Si(111) with one H bonded to every outermost Si atom, etch step H2O2(g) → H2O (near the surface, with no covalent bond to it) + O (on its neighbour Si and the site's own Si), with the surface's Si-Si (the named bond) parted (the first reaction of H2O2 near the Si-Si back bond of (*Si)2SiF2; once the site has reacted with 1 HF), 1.15 nm² cell by HSE06-D3(BJ)//r²SCAN+rVV10 with a ωB97M-V cluster correction (remark: r2SCAN+rVV10 missed its lab check on barriers; another bond may react more easily) => activation energy from the adsorbed state 0.87 eV, TS energy relative to separated reactants 0.57 eV, activation energy of the reverse reaction 6.02 eV, overall energy barrier (largest energy rise from any state to any later state) 0.87 eV
amorphous SiO2 after drying, with exposed, strained Si and a free OH coverage of 1.4 per nm², reaction PH2(tBu) → C4H10P* + H* (by P-H scission, with the H going to the surface's O, opening one of the surface's Si-O bonds; PH2(tBu) = (tert-butyl)phosphine), 1.45 nm² cell by optB88-vdW//r²SCAN+rVV10 (remark: r2SCAN+rVV10 missed its lab check on barriers; one patch of a glass that a learned potential made; the slab has a lower form) => activation barrier from the adsorbed state 0.90 eV, TS energy relative to separated reactants -0.45 eV